Relaxed structures from a DFT study of an Al vacancy near the interface of Si3N4 on the polar faces of Al0.25Ga0.75N

They can include metastable forms and reference structures, such as a clean host or a free molecule. Learned potentials proposed many of the starting structures, and made any amorphous part.

A periodic cell (Al39Ga110H42N292Si100, charge -1, net moment 2 μB), relaxed in HSE06:
583
Lattice="11.0371 11.4701 0 -11.9201 11.4701 0 -0.3003 -0.2072 23.7841" pbc="T T T"
H -4.184 10.32 0.018
H 7.296 10.311 0.018
N 0.04 6.633 0.532
N -1.719 12.668 0.463
N 9.756 12.673 0.471
N -0.401 18.105 0.527
N -2.305 4.411 0.677
N -2.748 15.882 0.671
N 0.751 3.523 0.835
N 2.124 8.902 0.848
N -0.915 9.682 0.828
N -7.174 11.077 0.768
N 4.305 11.078 0.77
N -4.932 13.452 0.783
N 6.549 13.452 0.8
N -8.088 14.186 0.831
N 3.391 14.186 0.83
N 0.307 14.996 0.834
N -5.832 16.498 0.761
N 5.649 16.497 0.764
N 1.681 20.373 0.842
N -1.357 21.155 0.825
N -3.173 7.375 0.92
N -6.233 8.044 0.912
N 5.244 8.043 0.916
N 2.662 17.28 0.934
N -3.615 18.847 0.907
N 3.1 5.807 0.958
N -4.007 10.423 1.004
N 7.471 10.421 1.005
N -10.284 11.886 0.955
N 1.197 11.886 0.951
Ga -3.182 13.973 1.25
Ga 8.301 13.969 1.246
Ga -1.338 7.86 1.336
Al -2.227 10.972 1.321
Al 9.252 10.967 1.323
Al -0.037 13.149 1.349
Ga -1.78 19.33 1.342
Al 0.406 1.677 1.358
Ga -0.526 4.872 1.395
Ga -3.645 5.576 1.443
Ga 1.79 7.051 1.376
Al 0.839 10.192 1.426
Ga 6.099 11.744 1.425
Ga -5.381 11.75 1.424
Ga -8.558 12.364 1.439
Ga 2.92 12.367 1.439
Ga -6.228 14.663 1.402
Ga 5.245 14.662 1.4
Ga 2.139 15.576 1.45
Ga -0.975 16.351 1.405
Ga -4.084 17.049 1.445
Ga 1.347 18.521 1.381
Al 0.396 21.659 1.429
Ga 2.582 4.096 1.459
Al 4.764 6.268 1.458
Ga -4.492 8.635 1.545
Ga 6.991 8.628 1.55
Ga -7.581 9.33 1.497
Ga 3.903 9.33 1.498
Al 4.318 17.742 1.452
N -2.251 10.933 3.236
N 9.225 10.942 3.235
N -3.128 13.977 3.233
N 0.357 1.757 3.272
N -2.688 2.519 3.252
N -0.515 4.847 3.307
N -1.376 7.84 3.295
N 0.86 10.078 3.332
N -0.089 13.224 3.26
N -0.965 16.325 3.311
N -1.824 19.314 3.283
N 0.419 21.546 3.333
N 2.575 4.056 3.404
N -3.653 5.548 3.366
N -6.651 6.33 3.371
N 4.821 6.332 3.374
N 1.731 7.114 3.37
N -7.578 9.324 3.417
N 3.895 9.326 3.422
N -5.394 11.675 3.367
N 6.082 11.678 3.371
N -8.427 12.426 3.383
N 3.048 12.43 3.386
N -6.257 14.793 3.356
N 5.218 14.794 3.358
N 2.133 15.533 3.393
N -4.101 17.028 3.352
N 1.301 18.582 3.354
N -4.529 8.613 3.452
N 6.945 8.618 3.453
Al 3.042 5.83 3.923
Ga -0.934 9.648 3.933
Ga -10.234 11.913 3.921
Ga 1.238 11.923 3.918
Ga -1.829 12.718 3.939
Ga 9.656 12.711 3.942
Ga -4.915 13.486 3.94
Ga 6.555 13.485 3.928
Ga 0.336 15.015 3.923
Al 2.594 17.309 3.922
Ga -1.376 21.106 3.942
Ga 0.805 3.519 3.965
Ga -2.276 4.288 3.951
Ga -0.033 6.607 3.993
Ga -3.149 7.343 3.978
Al -6.265 8.081 4.013
Al 5.217 8.079 4.017
Al 2.138 8.855 3.998
Ga -4.028 10.437 3.969
Ga 7.454 10.434 3.972
Ga -7.133 11.143 4.036
Ga 4.342 11.147 4.037
Ga -8.012 14.226 3.991
Ga 3.453 14.235 3.989
Ga -2.722 15.756 4.004
Al -5.824 16.53 3.983
Al 5.645 16.529 3.974
Ga -3.584 18.807 3.982
Al 1.695 20.317 4.005
Ga -0.477 18.078 4.059
N 2.987 5.844 5.848
N 0.528 14.818 5.839
N -1.386 1.241 5.894
N 0.773 3.545 5.92
N -2.227 4.303 5.901
N -5.367 5.045 5.861
N -0.034 6.557 5.943
N -3.142 7.358 5.914
N -6.277 8.131 5.894
N 5.187 8.135 5.895
N 2.164 8.846 5.899
N -9.276 8.887 5.901
N -0.945 9.643 5.885
N -4.06 10.446 5.923
N 7.415 10.46 5.923
N -10.226 11.935 5.892
N 1.253 11.911 5.895
N -1.835 12.677 5.894
N -4.966 13.393 5.903
N 6.549 13.43 5.901
N -8.03 14.22 5.931
N 3.464 14.224 5.934
N -2.837 15.693 5.863
N -5.848 16.525 5.864
N 2.572 17.327 5.851
N -0.407 18.222 5.915
N -3.592 18.834 5.915
N -1.401 21.157 5.886
N -7.11 11.13 5.986
N 4.364 11.134 5.988
Ga -2.716 2.503 6.512
Ga 2.57 4.051 6.518
Al -0.495 4.8 6.523
Ga -3.603 5.558 6.498
Ga -6.699 6.329 6.516
Ga 4.767 6.322 6.512
Al 1.719 7.09 6.491
Ga -1.367 7.869 6.534
Ga -4.5 8.641 6.505
Ga 6.982 8.636 6.5
Al -7.573 9.374 6.525
Al 3.895 9.365 6.523
Ga -10.651 10.137 6.533
Ga 0.831 10.131 6.548
Ga -2.276 10.908 6.542
Ga 9.206 10.925 6.54
Al -5.38 11.674 6.533
Al 6.104 11.683 6.531
Ga -3.175 13.978 6.496
Ga -6.245 14.731 6.52
Ga 5.236 14.731 6.532
Ga 2.163 15.561 6.542
Ga -4.022 17.003 6.476
Al 1.272 18.59 6.481
Ga -1.786 19.325 6.512
Ga 0.385 1.736 6.553
Ga -8.467 12.433 6.559
Ga 3.007 12.439 6.563
Ga -0.089 13.154 6.577
N -0.488 4.789 8.42
N -3.649 5.552 8.436
N 1.723 7.093 8.383
N 6.943 8.628 8.45
N -7.544 9.332 8.42
N 3.92 9.33 8.415
N -5.384 11.677 8.442
N 6.093 11.688 8.438
N -4.104 17.029 8.43
N 1.31 18.578 8.387
N 0.416 1.701 8.528
N -2.721 2.504 8.456
N 2.61 4.007 8.482
N -6.646 6.315 8.479
N 4.818 6.318 8.477
N -1.373 7.906 8.477
N -4.529 8.622 8.452
N -10.632 10.192 8.518
N 0.846 10.182 8.523
N -2.267 10.907 8.498
N 9.206 10.923 8.497
N -8.496 12.47 8.526
N 2.98 12.471 8.53
N -0.026 13.153 8.538
N -3.171 13.95 8.456
N -6.291 14.752 8.489
N 5.196 14.754 8.493
N 2.184 15.48 8.493
N -1.822 19.394 8.474
N -0.915 16.252 8.706
Ga -2.279 4.309 9.03
Ga -0.039 6.6 9.026
Ga -3.164 7.357 9.018
Al -6.252 8.089 9.031
Al 5.224 8.088 9.025
Ga -2.764 15.762 8.988
Al -5.817 16.505 9.039
Ga -0.464 18.119 8.986
Ga -3.603 18.826 9.003
Ga -1.39 1.237 9.107
Ga 0.845 3.514 9.127
Al -5.369 5.033 9.052
Ga 3.021 5.813 9.088
Ga -9.317 8.867 9.104
Ga 2.155 8.851 9.109
Ga -4.053 10.405 9.086
Ga 7.426 10.406 9.08
Ga -7.167 11.134 9.065
Ga 4.311 11.132 9.062
Ga -1.842 12.701 9.113
Ga -4.946 13.463 9.084
Ga 6.543 13.467 9.092
Al -8.021 14.227 9.096
Al 3.468 14.225 9.104
Ga 2.583 17.295 9.097
Ga -0.921 9.688 9.191
Al -10.203 11.922 9.161
Al 1.279 11.91 9.171
Ga 0.448 14.94 9.156
Ga -1.363 21.166 9.177
N -5.348 4.999 10.948
N -3.136 7.378 10.928
N -6.265 8.083 10.921
N 5.21 8.083 10.916
N -2.731 15.777 10.941
N -5.795 16.469 10.94
N -0.455 18.121 10.939
N -3.579 18.85 10.919
N -2.282 4.312 10.955
N 2.963 5.84 11.038
N -0.018 6.639 10.951
N 7.43 10.41 11.048
N -7.213 11.047 11.008
N 4.266 11.045 11.006
N -8.019 14.234 11
N 3.466 14.232 11.006
N 2.526 17.31 11.045
N -1.409 1.296 11.053
N 0.82 3.496 11.127
N -9.298 8.809 11.078
N 2.178 8.802 11.079
N -4.048 10.407 11.052
N -10.233 11.923 11.089
N 1.248 11.915 11.095
N -1.851 12.759 11.057
N -4.885 13.446 11.062
N 6.599 13.448 11.065
N -0.921 9.75 11.213
N 0.391 14.95 11.153
N -1.363 21.227 11.208
Ga -0.509 4.862 11.525
Ga -0.952 16.338 11.496
Al 0.355 1.708 11.644
Al -2.691 2.577 11.578
Ga -3.616 5.617 11.583
Ga -6.694 6.27 11.56
Ga 4.783 6.269 11.552
Ga -1.381 7.896 11.604
Ga -4.495 8.593 11.566
Ga 6.984 8.591 11.558
Al -7.552 9.265 11.6
Al 3.927 9.261 11.598
Ga -5.455 11.637 11.592
Ga 6.025 11.634 11.591
Al -3.136 14.046 11.569
Ga -6.251 14.699 11.619
Ga 5.232 14.697 11.629
Ga -4.059 17.088 11.567
Ga -1.824 19.369 11.591
Al 1.669 7.068 11.676
Ga 9.133 11.024 11.745
Ga -8.444 12.436 11.702
Ga 3.037 12.433 11.705
Al -0.089 13.165 11.659
Al 1.227 18.545 11.67
Ga 2.605 4.056 11.778
Ga -2.348 11.023 11.755
Ga 2.17 15.527 11.79
Ga -10.538 10.117 11.858
Ga 0.942 10.111 11.866
H 0.237 1.515 13.224
H -0.21 12.95 13.236
H -8.204 12.595 13.286
H 3.273 12.592 13.29
N -2.537 2.945 13.385
N 6.974 8.274 13.449
N -5.825 11.492 13.427
N 5.654 11.494 13.426
N -2.976 14.412 13.377
N -1.124 16.668 13.437
N -0.683 5.197 13.454
N -3.402 5.766 13.499
N -6.465 6.101 13.458
N 5.006 6.101 13.453
N 1.387 7.155 13.549
N -1.493 7.81 13.497
N -4.502 8.274 13.455
N -3.844 17.234 13.487
N 0.947 18.625 13.546
N -1.935 19.28 13.489
N -7.425 8.685 13.556
N 4.053 8.685 13.554
N 2.946 4.278 13.658
N -6.351 14.608 13.732
N 5.132 14.608 13.736
N 2.513 15.75 13.664
N -9.908 9.831 13.815
N 1.57 9.83 13.817
N -2.902 11.474 13.811
N 8.577 11.476 13.809
H -0.018 4.533 13.877
Si -2.326 4.564 13.93
H -7.219 9.618 13.945
H 4.26 9.618 13.944
H -5.381 14.864 13.943
H 6.103 14.86 13.949
Si -2.765 16.034 13.915
H -0.457 16.003 13.853
Si -3.088 7.407 14.008
Si -5.994 7.613 14.043
Si 5.484 7.611 14.038
Si -3.53 18.876 13.999
Si -0.22 6.838 14.115
Si -0.662 18.307 14.105
Si -7.373 16.121 14.213
Si 4.112 16.122 14.219
H 0.449 2.651 14.303
Si 2.379 8.345 14.313
H 0.013 14.118 14.302
Si 1.936 19.816 14.312
H -2.163 10.983 14.363
H 9.317 10.983 14.357
Si -4.525 11.197 14.49
Si 6.955 11.195 14.489
Si -6.312 12.824 14.451
Si 5.168 12.823 14.454
Si -3.078 13.197 14.564
Si 8.4 13.195 14.567
N 0.554 3.389 15.01
N 0.116 14.86 15.003
Si 2.173 3.907 15.124
Si -10.581 10.605 15.109
Si 0.898 10.605 15.112
N -4.658 12.863 15.149
Si 1.733 15.377 15.125
N 6.821 12.86 15.152
N -10.393 12.276 15.379
N 1.087 12.276 15.383
N -0.804 10.655 15.533
N -1.246 22.125 15.53
N -2.274 4.317 15.598
N -2.712 15.789 15.584
N -3.02 7.855 15.716
N -8.553 14.216 15.707
N 2.927 14.216 15.71
N -3.462 19.323 15.709
N -1.377 1.84 15.767
N -5.794 7.658 15.754
N 5.683 7.657 15.751
N -4.894 10.183 15.789
N 6.585 10.182 15.787
N -7.261 11.948 15.77
N 4.218 11.947 15.771
N -1.818 13.311 15.763
N -0.392 6.789 15.867
N -7.225 16.31 15.946
N -0.833 18.258 15.86
Si -0.861 3.46 16.026
N -8.675 8.048 16.005
N 2.804 8.048 16.006
Si -1.302 14.933 16.017
N 4.258 16.309 15.951
Si -0.095 0.811 16.134
Si -0.537 12.282 16.136
Si -8.896 12.655 16.142
Si 2.584 12.655 16.145
H -2.435 5.108 16.204
H -2.877 16.579 16.19
N 1.941 5.256 16.252
Si -4.449 8.593 16.29
Si 7.031 8.591 16.286
N 1.501 16.725 16.253
Si -1.677 7.584 16.749
Si -7.111 7.934 16.746
Si 4.369 7.934 16.744
N -10.198 10.024 16.748
N 1.281 10.023 16.75
Si -2.119 19.052 16.742
Si -6.213 10.872 16.777
Si 5.267 10.87 16.776
Si -7.391 14.82 16.84
Si 4.089 14.819 16.844
H -5.512 13.531 16.924
H 5.968 13.53 16.926
Si 0.486 5.753 17.006
Si 0.045 17.224 17.001
Si 3.434 5.4 17.054
Si 2.993 16.869 17.057
Si -0.811 21.672 17.149
Si -0.368 10.203 17.151
Si -8.974 9.163 17.445
Si 2.506 9.163 17.446
N -7.241 9.581 17.375
N 4.239 9.58 17.375
N -0.413 4.217 17.468
N -0.856 15.687 17.461
N -6.237 13.836 17.578
N 5.243 13.835 17.581
H -4.669 6.053 17.696
H -5.111 17.523 17.692
N -1.183 8.918 17.788
N -9.334 12.833 17.787
N 2.148 12.832 17.79
N -1.627 20.387 17.783
N -0.147 0.317 17.858
N -2.079 6.434 17.944
N -0.587 11.788 17.86
N -2.521 17.903 17.939
N 4.048 6.708 17.95
N -4.402 8.774 18.005
N 7.077 8.774 18.002
N -5.082 11.597 18.032
N 6.397 11.597 18.031
N 3.607 18.178 17.951
N 3.49 4.012 18.059
N 3.051 15.482 18.061
H -9.894 12.098 18.189
H 1.586 12.098 18.192
N 0.601 6.75 18.439
N 0.159 18.221 18.434
H -3.181 13.617 18.531
H 8.299 13.618 18.533
Si -3.991 17.467 18.647
Si -3.549 5.997 18.651
Si -4.116 10.367 18.73
Si 7.363 10.366 18.728
Si -9.248 14.206 18.796
Si 2.231 14.206 18.798
Si -1.418 3.895 18.906
Si -1.86 15.365 18.9
N -1.828 2.214 18.976
Si -6.023 12.758 19.009
Si 5.457 12.756 19.01
N -2.27 13.684 18.973
N -3.124 4.434 19.202
Si -0.912 6.518 19.228
N -9.372 8.848 19.181
N 2.107 8.848 19.183
N -3.567 15.904 19.196
Si -1.354 17.987 19.224
Si -1.115 0.688 19.276
N 8.973 10.677 19.349
Si -1.557 12.16 19.276
N -2.505 10.678 19.35
Si -1.374 9.302 19.487
Si -1.817 20.771 19.483
Si -4.98 8.13 19.568
Si 6.499 8.13 19.566
Si 4.271 6.283 19.67
Si 3.827 17.754 19.671
N 1.301 3.035 19.826
Si 1.6 7.269 19.786
N -6.943 11.41 19.808
N 4.535 11.411 19.809
N 0.858 14.505 19.825
Si 1.157 18.739 19.785
N -0.547 4.983 19.931
N -0.989 16.452 19.925
N -8.102 13.767 19.973
N 3.375 13.768 19.978
N -6.501 16.381 20.023
N 4.979 16.381 20.027
N 2.56 5.866 20.125
N -3.983 6.866 20.099
N -6.587 7.93 20.119
N 4.892 7.93 20.117
N 2.118 17.336 20.122
N -4.424 18.335 20.095
N -1.585 7.779 20.169
N -4.842 9.759 20.169
N 6.636 9.759 20.166
N -5.524 13.961 20.222
N 5.955 13.96 20.224
N -2.027 19.248 20.164
Si -4.376 4.061 20.296
Si -4.817 15.532 20.294
N -0.028 9.894 20.435
Si -9.762 10.067 20.42
Si 1.717 10.068 20.422
N -9.784 11.794 20.356
N 1.695 11.794 20.358
N -0.47 21.365 20.43
Si 1.125 4.662 20.47
Si 0.68 16.132 20.468
Si -7.027 14.843 20.611
Si 4.452 14.842 20.613
Si -6.698 9.747 20.651
Si 4.782 9.746 20.651
Si -8.151 12.206 20.653
Si 3.328 12.206 20.654
Si 1.126 1.603 20.907
H -0.385 10.708 20.949
Si 0.684 13.074 20.907
H -0.828 22.175 20.948
N -0.491 0.938 20.997
N -0.932 12.407 20.996
Si -2.789 7.377 21.32
H 0.147 8.224 21.348
Si -3.229 18.845 21.317
H -0.296 19.693 21.343
N 0.693 7.364 21.397
N 0.251 18.834 21.393
N -8.34 9.895 21.513
N 3.139 9.894 21.515
Si -4.22 10.096 21.767
Si 7.26 10.095 21.765
N -4.133 4.327 22.034
N -3.549 11.749 22.016
N 7.931 11.749 22.017
N -4.576 15.798 22.03
N 0.771 4.83 22.182
N -1.936 6.032 22.211
N -3.283 8.745 22.172
N 8.198 8.746 22.165
N 0.327 16.301 22.178
N -2.377 17.501 22.204
N -5.951 10.152 22.251
N 5.529 10.153 22.25
H -4.352 12.295 22.345
H 7.128 12.295 22.342
N -7.855 12.414 22.329
N 3.624 12.413 22.33
N -7.416 15.116 22.264
N 4.065 15.114 22.267
Si -1.668 1.256 22.381
N 1.666 2.3 22.393
N -1.372 3.036 22.381
H -6.019 6.138 22.392
H 5.459 6.138 22.388
Si -2.111 12.725 22.381
N 1.224 13.771 22.393
N -1.814 14.505 22.377
Si -0.17 6.24 22.495
Si -0.612 17.711 22.497
Si -2.523 4.406 22.69
Si -2.965 15.877 22.689
Si -7.429 10.832 22.806
Si 4.051 10.831 22.806
Si -6.16 16.22 22.795
Si 5.318 16.22 22.796
Si 0.367 3.35 22.897
Si -8.499 13.884 22.897
Si 2.977 13.884 22.896
Si -0.078 14.823 22.897
H 1.892 8.684 23.612
H -1.262 9.46 23.591
H 1.448 20.156 23.606
H -1.7 20.931 23.587
H -3.527 7.33 23.695
H -6.505 7.888 23.678
H 4.975 7.886 23.681
H -3.97 18.805 23.684
